According to r2SCAN, Hf$_2$ZnAl$_3$(10-11) (R-3m, No. 166) has an adsorption energy of whole CH4 in r2SCAN of -0.31 eV.
According to LDA, Li$_2$ZrN$_2$ (P-3m1, No. 164) has a formation energy of -1.43 eV per atom.
According to r2SCAN, ScTi$_3$O(111) (Pm-3m, No. 221) has a surface energy of 1.60 J/m².
According to r2SCAN, AgZnGaSe$_3$ (Cm, No. 8) has an electronic permittivity by r2SCAN of 7.48.
According to PBEsol, alpha-PdBi2 (C2/m) has a density of 11.70 g/cm³, an energy above competing phases of 10 meV/atom and a states at Fermi level of 0.37 per eV per atom. In the lab, it shows a density of 11.5 g/cm³ (froodite, synthetic, measured).
At the the study of a defect (r2SCAN+rVV10, against HSE06's band edges) level, F at an interstitial site (F$_{i}$) in AgIn$_3$As$_2$Te$_2$ (P-4m2, No. 115) shows a defect's formation energy in mid-gap, under the growth that favours it of 0.53 eV and an interstitial's formation energy in mid-gap, from its element of -3.01 eV.
According to r2SCAN, HfGe (Fm-3m) has a density of 10.49 g/cm³, a cohesive energy of 5.81 eV/atom and a states at Fermi level of 0.209 per eV per atom.
At the r2SCAN level, LaCu4Si2 (Cmmm) shows a formation energy of -0.40 eV per atom.
At the r2SCAN+rVV10 level, Hg2CdTe3 (Imm2) shows a net magnetic moment of 0.00 μB per atom.
At the r2SCAN level, a neutral Pd vacancy in LuPdIn (P-62m) shows a change of the net moment by a vacancy of 0.00 μB.
At the r2SCAN+rVV10 level, Na$_2$Ga$_4$O$_7$(10-10) (P-31m, No. 162) shows a surface energy of 1.15 J/m².
According to r2SCAN, K$_3$GaS$_3$(011) (P2$_1$/c, No. 14) has a surface energy of 0.32 J/m².